| Crystal | Space group | Theory | Remark | Result |
|---|---|---|---|---|
| Rh₂InSn₃ | Fmm2, #42 | HSE06 hybrid DFT | - | theoretical bandgap 0.00 eV |
| Ir5Pt | Cmmm | HSE06 hybrid DFT | - | N(E) within ~0.2 eV of E_F 0.811 states/eV per atom |
| Rb₄PbP₂ | R3̄m, #166 | MACE-MPA-0 (machine-learned potential) | without LO-TO splitting | highest Γ-point phonon frequency 237 1/cm |
| In2B2AsSb3 | P-4m2 | PET-OMAD-S (machine-learned potential) | - | elastic stiffness constant C44 26.03 GPa; VRH Poisson's ratio 0.331; Vickers hardness predicted by an empirical model 3.892 GPa; longitudinal wave speed c_L in a polycrystal 4.120 km/s; transverse elastic wave velocity in the polycrystal 2.071 km/s; Θ_D (elastic) 240.1 K |